First-principles data

formula & symmetry & system & method & remark & result \\
\hline
LiYPdGe & F-43m & - & LDA & - & computed smallest direct gap 1.077 eV \\
SrZrF6 & Fm-3m & - & LDA & - & computed smallest direct gap 6.771 eV \\
Cu2TeBr6 & R-3 & - & r²SCAN & - & computed smallest direct gap 1.592 eV \\
InAlGa2TeSe3 & Cm & - & B1WC & - & computed smallest direct gap 1.444 eV \\
Ga5Al2As4Sb3 & R3m & -1.5% (10-10) biaxial strain, out-of-plane dimension fixed & HISS & - & computed smallest direct gap 0.663 eV; energy relative to the unstrained cell 6.320 meV/atom; mean in-plane stress, positive in tension -2.785 GPa \\
BaYAuTe3 & Cmcm & - & GGA-PBEsol & - & computed smallest direct gap 0.694 eV \\
Ga2AlSbTe3 & Cm & - & optB86b-vdW & doubtful: the gap is so narrow that the bands may be crossed or inverted & computed smallest direct gap 0.107 eV \\
wulfenite (lead(II) molybdate) & - & external pressure of 3 GPa & LDA & - & computed smallest direct gap 2.604 eV \\